First-principles data

Zr₂S₃ in C2/m / r²SCAN+SOC / density of states within about 0.2 eV of the Fermi energy: 0.472 states/eV per atom
BaCaMg in I4mm, neutral missing calcium atom (v_Ca), 27-atom cell / r2SCAN meta-GGA / density of states within about 0.4 eV of the Fermi energy: 1.082 states/eV per atom
ordered Hf₀.₅Zr₀.₅N in P-6m2 / HISS / density of states within about 0.4 eV of the Fermi energy: 0.197 states/eV per atom / Hill shear modulus: 182.4 GPa / Young's modulus E in the Hill approximation: 451.4 GPa / C11: 577.7 GPa / C12: 163.2 GPa / C13: 116.8 GPa
Ru₂O₅ in C2/c / r2SCAN meta-GGA / density of states within about 0.4 eV of the Fermi energy: 0.607 states/eV per atom
Sr4Ca3 in I4/mmm, (101) surface, 9.1 Å film / DFT (PBEsol) / density of states within about 0.2 eV of the Fermi energy: 1.490 states/eV per atom
In₃Se₂S in P3m1, neutral indium antisite on the selenium site (In_Se) (site 4 of 4), 48-atom cell / rVV10 (remark: doubtful: the moment doesn't fit the electron count, so bands are partly filled on this k-mesh) / net spin magnetisation per cell: 0.555 Bohr magnetons / largest atomic spin magnetic moment: 0.072 Bohr magnetons
B3 MgTe, phosphorus substituting for tellurium (P_Te), 1 in 16 / r2SCAN meta-GGA / lattice parameter a: 6.425 Å / ⟨dNN⟩ (dopant site, 4-fold coordination): 2.502 Å / ΔV_atom/V_atom: -1.853 %
L12 FeNi₃ / MACE-MPA-0 (machine-learned potential) / Hill shear modulus: 103.2 GPa / Young's modulus E in the Hill approximation: 266.4 GPa / νH: 0.291 / isotropic aggregate VP: 6.367 km/s / shear sound speed (polycrystalline): 3.459 km/s / elastic Debye temperature θD: 514.1 K; vs experiment: FeNi3 (phase not stated): Debye temperature 400 K (calorimetric, approximate value, specific heat)
TaMo₂N₃(10-10) surface in P-31m, 12.9 Å film / HSE06 hybrid DFT / density of states within about 0.2 eV of the Fermi energy: 0.337 states/eV per atom
ordered Mg₀.₇₅Hg₀.₂₅Se in P-43m, gallium substituting for mercury (Ga_Hg), 1 in 4 / HSE06 hybrid DFT / ΔE_sub: 0.42 eV
Na₃PS₄ in Pmn2₁ / DFT (PBEsol) / onset of the high-absorption region (α ≥ 10/μm): 3.842 eV / reflectance R at λ = 589 nm: 13.09 % / real part of the complex refractive index at 589 nm: 2.134 / 589 nm extinction coefficient: 0.000 / 193 nm extinction coefficient: 0.884
YScSe₂ in P4/mmm, neutral scandium antisite on the selenium site (Sc_Se) (next to 4 Sc and 2 Y), 32-atom cell / HSE06 hybrid DFT / density of states within about 0.4 eV of the Fermi energy: 0.456 states/eV per atom
HfV₃Al₂C₂ in P3m1, neutral missing carbon atom (Va_C) (next to 3 Hf and 3 V), 32-atom cell / r2SCAN meta-GGA / density of states within about 0.4 eV of the Fermi energy: 0.583 states/eV per atom
AgHg₂GaTe₄ in I-42m / HSE06 hybrid DFT / calculated maximum gap around the Fermi energy: 0.551 eV / calculated HOMO-LUMO energy gap ΔEHL: 0.551 eV
TaNb₂W₂Si₁₀(010) surface in Fmmm, 8.0 Å film / rMGGAC / density of states within about 0.2 eV of the Fermi energy: 0.464 states/eV per atom
Hf₃Zr₂V₃N₈ in R3m, oxygen substituting for nitrogen (O_N) (site 5 of 8), 12.5% O / mBEEF / density of states within about 0.4 eV of the Fermi energy: 0.440 states/eV per atom / degree of spin polarisation around EF: 17.06 % / net spin magnetisation per cell: 2.702 Bohr magnetons / largest atomic spin magnetic moment: 1.943 Bohr magnetons